Calculated properties

HSE06 on r2SCAN geometries predicts that an O atom (bonded to 2 In and 1 Ga; 2.29 Å from the defect) at an O vacancy holding two H (charge +2; as one H on metal and a hydroxyl; the missing O was bonded to 3 Ga; nearest metals Ga at 1.9 Å, Ga at 2.0 Å, Ga at 2.4 Å, In at 3.3 Å and Ga at 3.3 Å) in amorphous In-Ga oxide (In:Ga = 1:1) (remark: such values missed their lab check; a learned potential made the glass) has a ¹⁷O QCC (C_Q) of -3.77 MHz.
TASK gives an As vacancy–H complex in the interface region of Al2O3 on the As-terminated (001) surface of In0.5Ga0.5As (d = 1.1 Å into In0.5Ga0.5As, interface 1: upper As-term. In0.5Ga0.5As(001)/Al2O3) (remark: one site in one model; one charge is only metastable; its depth differs with its charge; the same calculation in HSE06 missed its lab check) a thermodynamic charge transition level ε(+1/0) referenced to the In0.5Ga0.5As valence band maximum of 0.90 eV.
r2SCAN+rVV10 gives wurtzite Zn0.67Mg0.33O(0001) sandwiched between short-circuited W-terminated WN(0001) electrodes (8 cation planes thick, ordered alloy with zigzag chains of the rarer cation, NiAs-type WN strained to fit the film, single domain, at the interface that the polarization points toward) (remark: not checked against measurements; an interface reacted; the film reconstructed here) a number of contacts per unit area between film O and electrode W atoms of 11.0 per nm², a shortest contact distance between film O and electrode W atoms of 2.09 Å, a mean interfacial bond length between film O and electrode W of 2.12 Å, a number of contacts per unit area between film Zn and electrode W atoms of 22.0 per nm², a shortest contact distance between film Zn and electrode W atoms of 2.62 Å and a mean interfacial bond length between film Zn and electrode W of 2.87 Å.
PBE0-D3(BJ)/SMD//B3LYP-D4 with no outer waters and a literature proton hydration energy predicts that the aqueous equilibrium [Fe(C6H5O7)(H2O)3]⁻ ⇌ [Fe(C6H5O7)(OH)(H2O)2]²⁻ + H⁺ (ligand, in any protonation state: citrate) (remark: the same calculation in ωB97M-V/SMD missed its lab check; the method's mean absolute error on like measurements is 4.1 log units) has a negative base-10 logarithm of the acid dissociation constant at 25 °C of 12.8.
r2SCAN+rVV10 predicts that the reaction Sn-O-H* + Ti(OMe)4 → Sn-O-Ti(OMe)3* + MeOH (next cycle's ligand exchange; following O-H* + SnCl4 → O-SnCl3* + HCl and then O-SnCl3* + H2O → O-SnCl2(OH)* + HCl and then O-SnCl2(OH)* + H2O → O-SnCl(OH)2* + HCl and then O-SnCl(OH)2* + H2O → O-Sn(OH)3* + HCl; the grafted Sn is bonded to one O and one OH of the surface) on low-cristobalite SiO2(101) carrying 4.9 single (Q³) SiOH groups per 100 Å² (calculated in a cell of 1.63 square nanometers) (remark: other bonds change too; the starting surface has a lower form) has a ΔZPE‡ relative to the adsorbed pre-reaction complex of -0.09 eV, a ΔZPE‡ relative to the separated reactants of -0.05 eV and a ΔZPE (separated reactants → separated products) of -0.01 eV.
r2SCAN predicts that N diffusion along the coincidence interface of Ir(111) with Ta-terminated WC-type TaN(0001) (16:13 surface unit cells, twist angle 13.9°, in-plane strain in TaN of 2.7% and 2.7%) (remark: this method missed its lab check; an idealized interface) has an energy barrier for interstitial nitrogen migration parallel to [-101] of 1.86 eV and an energy barrier for interstitial nitrogen migration parallel to [1-21] of 1.86 eV.
LDA gives monoclinic (P21/c) HfO2 with Ba on 3.12% of the cation sites and Mo on 3.12% of the cation sites (stress-free, one quasi-random Hf30BaMoO64 cell) (remark: not checked against measurements) an energy above the polar orthorhombic phase (Pca2_1) of -37.6 meV per formula unit.
CCSD(T)//ωB97X-D3(BJ) gives the gas-phase dissociative electron attachment e⁻ + InMe2(OAc) → InMe(OAc) + CH3⁻ (remark: not checked against measurements) a thermodynamic threshold (T = 0 K) of 2.75 eV.
r2SCAN ΔSCF predicts that a W atom (bonded to 3 O at 2.07 to 2.29 Å and 6 W at 2.71 to 3.31 Å; bonded to the added O; in the electrode's outer plane) at interstitial O (1.3 Å outside the electrode's outer plane) in a stack of W(110)/a-HfO2/W(110) (+6.2 O/nm²) (remark: atoms' shifts narrowly missed their lab check; one small model of the interface; the stack has a lower, rebuilt form; includes a wider rearrangement of the stack) has a W 4f7/2 core-electron binding energy (CEBE) from the Fermi level, with one-line calibration to experiment of 31.76 eV and a W 4f CLS vs. the average BE in the defect-free electrode interior of 0.68 eV.
RPBE on r2SCAN geometries gives gallium in place of an zirconium atom in amorphous ZrB2 (unweighted average over sites) (remark: not checked against measurements; a learned potential made the glass; some hops differ from the host atom's; only 2 sites gave a value; sites were chosen for an easy hop of the host's atom) an activation energy offset from zirconium self-diffusion by vacancy hopping (migration energy difference minus vacancy binding energy) of -0.89 eV.
r2SCAN predicts that oxygen interstitial at the C-core 90-degree Shockley partial in SiC (F-43m) (Burgers vector 1/6⟨112⟩, line along ⟨110⟩, glide plane (111), core structure: glide set, with the double-period reconstruction, one defect per 12.3 Å of line) has a nearest-neighbor distance of O in bulk, q = 0 of 1.40 Å, a q_Löwdin(O), bulk, defect charge 0 of -0.58 e and a bulk defect relaxation volume (q = 0) of 10.3 Å3.
ωB97M-V/SMD//B3LYP-D4 gives the aqueous cleavage of the Ge-Ge bond of Ge(OH)-Ge at a corner of a ten-atom cage cut from germanium and capped with H, as on a (111) face (a cluster model of germanium) by water (3 additional explicit water molecules, pure water, associative mechanism) (remark: this method missed its lab check; no saddle was found, so a constrained structure stands in for it; in ωB97M-V/SMD it lies below a neighboring minimum, so is no barrier from that side) a ΔG‡ of TS2 (Ge–Ge scission, 25 °C) measured from the separated reactants of 138.8 kJ/mol.
r2SCAN+rVV10 gives the polar Pca2₁ phase of ZrO2 with 12.5 cat.% Sc and compensating vacancies on 3.12% of O sites (Zr28Sc4O62 SQS (one configuration), (001) film strained biaxially by 0%, collective polarization reversal, anions crossing the cation planes, Pbcm-mediated) (remark: this method missed its lab check; real films switch at far lower fields) an intrinsic coercive field from max. dE/dP along the path, forward switching of 17.6 MV/cm and a theoretical intrinsic coercivity from the steepest slope of the polarization-reversal path, backward of 17.4 MV/cm.
r2SCAN on r2SCAN+rVV10 geometries predicts that an N atom (in C8H25N4Zr; bonded to H, 2 C and Zr) of reacted Zr(NMe2)4 (turned into C8H25N4Zr (with H from the slab, on O)) on amorphous Al2O3 with 7.2 OH per nm² (coverage 0.45 per nm²) (remark: one small patch, and a learned potential made the glass; the surface is metastable, as it has a lower form; other products may be lower) has a ground-state q_Bader(N) of -1.22 e, a q_Bader(N) with the core hole (hole charge included) of -1.23 e and a core-hole-induced increase in the adsorbate's Bader electron count (overestimates CT) of 0.07.
binary-encounter-Bethe (BEB) theory on G0W0 levels//ωB97X-D3(BJ) gives gaseous B(NH2)3 (name: triaminoborane) (remark: this method missed its lab check) a σ_max (total electron-impact ionization) of 10.5 Å².
HSE06 on r2SCAN+rVV10 geometries predicts that Mg/Zr co-substituted wurtzite AlN with cation-site fractions of 16.7% Mg and 16.7% Zr (+2% biaxially strained (0001) film, disorder represented by a single Al32Mg8Zr8N48 SQS, concerted polarization flip through the flat-layered hexagonal structure) (remark: not checked against measurements) has a ΔEsw (switching barrier) of 136.9 meV per formula unit.
DD-PBE0 on HSE06 geometries predicts that substitutional Al on the Ti site paired with a H interstitial defect (Al_Ti–H_i) in rutile (TiO2) (spin-1/2 center with charge -1 and roughly C1 symmetry) has a total spin population on the Al atoms of 0.00 electrons, a total spin population on the H atoms of 0.00 electrons, a total spin population on the O atoms of 0.04 electrons and a total spin population on the Ti atoms of 0.96 electrons.
r2SCAN+rVV10//rev-vdW-DF2 predicts that HfHCp adsorbed on Hf/N-terminated HfN(100) (remark: the same calculation in rev-vdW-DF2 missed its lab check) has a formation energy with Hf(s), CH4(g) and H2(g) as reference states of 4.32 eV.
HSE06 on r2SCAN geometries predicts that an In atom (bonded to 6 O; 3.12 Å from the defect) at an O vacancy with one H 2.7 Å away (charge -1; as H on metal; the missing O was bonded to 1 In, 1 Ga and 1 Zn; the metals nearest to the vacant site are In at 1.3 Å, Ga at 1.6 Å, Zn at 2.7 Å, In at 3.1 Å and Ga at 3.4 Å) in non-crystalline InGaZnO4 formed by cooling at 270 kelvin per picosecond (remark: such values missed their lab check, which had only other elements; a learned potential made the glass; metals trap two of the electrons, and in HSE06 such forms are almost never as stable as charge +1) has a ¹¹⁵In quadrupole coupling C_Q (eQV_zz/h) of 199 MHz.
r2SCAN predicts that substitutional Si on the In site paired with a Ga vacancy (SiIn–VGa) in CuAu-type InGaAs2 (q = -2, mostly random alloy modeled by alternating In/Ga (001) layers) (remark: such values missed their lab check; one k-point can split like atoms by about 0.3 eV) has a defect-induced change in the 3d binding energy of one arsenic atom 1.2 Å from the center of the defect (initial-state model, relative to the perfect crystal) of -0.60 eV, a defect-induced change in the 3d binding energy of one arsenic atom 3.0 Å from the center of the defect (initial-state model, relative to the perfect crystal) of -0.92 eV, a defect-induced change in the 3d binding energy of one arsenic atom 3.1 Å from the center of the defect (initial-state model, relative to the perfect crystal) of -0.03 eV, an initial-state As 3d BE shift vs. pristine bulk (one atom at 3.2 Å from the defect center, lower-valued of 2 distinct environments there) of -0.98 eV, an initial-state As 3d core-level binding energy shift relative to the pristine crystal for an atom 3.2 Å from the defect center (higher value of 2 inequivalent site types at that distance) of 0.01 eV and a defect-induced change in the 3d binding energy of one arsenic atom 4.1 Å from the center of the defect (initial-state model, relative to the perfect crystal) of -1.00 eV.
harmonic transition-state theory on optB88-vdW//rev-vdW-DF2 predicts that the reaction MoOCl4* → MoOCl3* + Cl* on Si-terminated Mo3Si(110) precovered with 17.7 Mo per nm² (1.35 nm² cell) (remark: the same calculation in rev-vdW-DF2 missed its lab check on clean surfaces' barriers; an adsorbed state may be short-lived; it may split as it lands; may be too fast, as any rise to the separated fragments isn't counted) has a log10 of the forward rate constant in s⁻¹ at 200 °C of 9.8, a log10 of the forward rate constant in s⁻¹ at 300 °C of 10.3 and a log10 of the forward rate constant in s⁻¹ at 400 °C of 10.7.
transition-state theory on r2SCAN+rVV10 predicts that the reaction PH2* + H* → PH* + H2(g) (elimination from an adsorbed fragment; the group's H leaves with the other site's H) at the two atoms of one dimer (Ge-PH2 and Ge-H) on otherwise hydrogen-terminated Ge(001) 2x1 surface (cell cross-section 2.56 nm² parallel to the surface) (remark: not checked against measurements) has a log10 of the rate coefficient for crossing the barrier, in s⁻¹, at 300 °C of -3.5, a log10 of the rate coefficient for crossing the barrier, in s⁻¹, at 400 °C of -0.9 and a log10 of the rate coefficient for crossing the barrier, in s⁻¹, at 500 °C of 1.1.
DD-PBE0 on HSE06 geometries predicts that substitutional Nb on the Hf site paired with substitutional Sr on the Hf site (NbHf–SrHf) in baddeleyite-type HfO2 (charge -2, spin 1/2, about C1 symmetry, nucleus: Nb with 7 O at 1.93 to 2.32 Å, part of the defect and with the most spin) has a Voronoi atomic spin population ρ of 0.751 electrons.
RPBE//r2SCAN+rVV10 gives the initially bare TiO2-terminated tetragonal SrTiO3(001) surface with 2 Cl in place of each of 2.5 O per nm² (simulation cell with a 1.21 nm² cross-section parallel to the surface) a ΔV_vac relative to the unmodified surface, referenced to the bulk-like potential in the slab interior of 1.70 eV.
r2SCAN gives substitutional Zr on the Y site (ZrY) in C-type Y2O3 (on Y bonded to 6 O at 2.28 Å on average, magnetization 0 μB per cell at charge +1 and 1 μB per cell at charge 0, not the lowest-energy form at charge +1) (remark: from an extrapolated curve; such barriers missed their lab check, and real ones can be far lower) an Eb,n (classical, CC diagram, q = +1 before capture) of 0.11 eV and a Marcus activation energy for electron capture by the defect in charge state +1 of 0.12 eV.
HSE06 predicts that a substitutional Y atom (YC) in cubic diamond (C) (overall spin moment 1 μB when the defect charge is +2, 0 μB when it is +1) (remark: may be a broken-symmetry spin state; the spin is unsure) has a (2+/+) double donor level above the valence band of 0.20 eV and a (2+/+) double donor level below the conduction band of 5.10 eV.
HSE06 ΔSCF gives a C atom (bonded to 4 Si at 1.87 to 1.90 Å; 2.4 Å from the defect's centre; 3.3 Å into the 4H-SiC from the interface at the C face (000-1) of 4H-SiC) at interstitial H (charge 0; spin moment 1 μB; 2.1 Å into the 4H-SiC from the interface at the C face (000-1) of 4H-SiC) in a stack of nitrided SiO2 on the polar faces of 4H-SiC (remark: atoms' shifts narrowly missed their lab check; one small model of the interface; the mean of any spin-split line) a C 1s binding energy minus its average over interior sites of the 4H-SiC without the defect of 0.09 eV.
r2SCAN predicts that an O atom (bonded to 3 In; 2.55 Å from the defect) at an O vacancy holding one H (charge +1; as H on metal; the missing O was bonded to 4 In; nearest metals In at 2.1 Å, In at 2.2 Å, In at 2.2 Å, In at 2.4 Å and In at 3.8 Å) in amorphous In-Zn oxide (In:Zn = 5:1) (remark: not checked against measurements; a learned potential made the glass; includes a lasting rearrangement of the glass; without the cell's charged background, about 0.2 eV higher per unit of positive charge; with the core hole its sign may differ) has an initial-state contribution to the O 1s binding energy shift from the average over O atoms in the defect-free film of 0.11 eV and an O 1s binding energy shift in the initial-state approximation, relative to the same atom without the defect of -0.01 eV.
G0W0 from r2SCAN + r2SCAN relaxation energies predicts that substitutional Pb on the Al site (PbAl) in YAl3N4 (Cm) (ordered alloy, Wyckoff position 2a, coordinated by 4 N at an average distance of 1.96 Å) (remark: spin-orbit coupling matters here, and is left out; a charge may not be stable; the host's gap may be too narrow; not converged with the cell's size; not checked against measurements) has a (+/0) donor level above the valence band of 2.02 eV, a (0/−) acceptor level above the valence band of 1.99 eV and a (−/2−) double acceptor level above the valence band of 3.77 eV.
HSE06//r2SCAN+rVV10 predicts that HCl-modified GaN(0001) (7.6 HCl adsorbed per nm², top Ga initially 75% OH-capped and 25% H2O-capped) (simulation cell with a 1.05 nm² cross-section parallel to the surface) (remark: a rebuilt layer, which a real surface needn't reach; the polar slab has an unscreened field; the starting surface has a lower form) has a highest occupied state of the slab's upper half relative to the vacuum level of -7.81 eV and a conduction band edge of the slab's upper half on the absolute (vacuum) scale of -4.15 eV.
HSE06 gives substitutional Sb on the La site (SbLa) in hexagonal La2O3 (charge -1, spin 1/2, about Cs symmetry, nucleus: O with 5 La at 2.43 to 2.82 Å, 2.8 Å from the atom with the most spin) (remark: this charge is never the stable one; the sign means little, as η is near 1) an electric quadrupole interaction constant eQV_zz/h of O-17 of 0.54 MHz and an electric field gradient asymmetry parameter of 0.94.
rev-vdW-DF2 predicts that P/NiAl(100) adlayer system with atomic P on the Al termination (1.0 nm² of surface per periodic cell) has a surface work function at 10.0 adsorbates/nm² of 5.35 eV, a Δq_Bader per adsorbate (mean, negative for electron gain) at 10.0 nm⁻² of -0.76 e, a surface work function at 12.1 adsorbates/nm² of 5.29 eV, a Δq_Bader per adsorbate (mean, negative for electron gain) at 12.1 nm⁻² of -0.62 e, a surface work function at 13.1 adsorbates/nm² of 5.28 eV and a Δq_Bader per adsorbate (mean, negative for electron gain) at 13.1 nm⁻² of -0.67 e.